Simulation summary

α-cristobalite SiO2(101) with 4.9 Q³ silanols/nm², surface O atom (bonded to Si, and to Hf of the adsorbate; 0.4 Å below the adsorbate-free surface's top heavy atom) beside the adsorbed product of the step O-Hf(NEtMe)3* + H2O2 → O-Hf(NEtMe)2(OOH)* + HNEtMe (earlier: Hf(NEtMe)4 binds at O-H and loses NEtMe as HNEtMe), adsorbed at an areal density of 0.61/nm² by r2SCAN on r2SCAN+rVV10 geometries (remark: the product may have lower forms) -> Bader charge on O in the ground state -1.49 e, Q_Bader of O (final state, incl. core-hole charge) -0.84 e